Computed values

- InAlWO6 in P-31c, #163: r2SCAN+D3(BJ)-ATM cell volume per atom 10.9 A^3/atom